Simulation summary

* tetragonal Rh-Ni-Sn compound RhNi2Sn (space group P4/mmm, #123): DFT-HSE06 calculated bandgap energy 0.00 eV
* HfNbAs (space group P4/nmm): AM05 calculated bandgap energy 0.00 eV
* monoclinic barium tungsten arsenide (BaWAs3) (space group C2/m, #12), at a pressure of 1.5 GPa: TM calculated bandgap energy 0.00 eV
* cubic O4 Si1 Zr1 (space group F-43m, #216): DFT-HSE06 calculated bandgap energy 6.41 eV [lab value: O4 Si1 Zr1 (phase not stated): band gap = 6.5 eV]
* tetragonal strontium cobalt silicide (SrCoSi6) (space group P4/mmm, #123), in the SrCoAl6 lattice: DFT-HSE06 calculated bandgap energy 0.00 eV
* rhombohedral potassium indium chloride (KInCl3) (space group R3, #146), biaxially strained by +1% in the (0001) plane: DFT-HSE06 calculated bandgap energy 3.07 eV
* hexagonal potassium silver fluoride (KAgF2) (space group P6_3/mmc, #194), biaxially strained by +1.5% in the (11-20) plane: DD-PBE0 calculated bandgap energy 5.90 eV
* orthorhombic ordered Hf0.2Zr0.8 (space group Immm, #71), biaxially strained by -1% in the (010) plane: DFT-HSE06 calculated bandgap energy 0.00 eV
* rhombohedral rubidium lithium antimonide (RbLi2Sb) (space group R-3m, #166): HSE12 calculated bandgap energy 1.29 eV
* tetragonal H1 Na1 S1 (space group I4/m, #87), biaxially strained by +2.4% in the (001) plane: evGW0@r2SCAN calculated bandgap energy 5.35 eV
* Ga2SiTe (space group I-42d), -1% uniaxial strain along [001]: DFT-HSE06 calculated bandgap energy 1.42 eV
* trigonal hafnium zirconium tantalum nitride (HfZr2TaN4) (space group P3m1, #156): rev-vdW-DF2 calculated bandgap energy 0.00 eV
* tetragonal Ta-Rh-Al compound TaRh4Al5 (space group P4/mmm, #123): DFT-HSE06 calculated bandgap energy 0.00 eV
* PbZn3Se3Te (space group P3m1), on the lattice of CdZn3Se3Te: DFT-HSE06 calculated bandgap energy 1.35 eV
* AgAsSe (space group Pnma): optB86b-vdW calculated bandgap energy 0.00 eV
* rhombohedral double perovskite Ba2BiSbO6, at a pressure of 2 GPa: HISS calculated bandgap energy 3.43 eV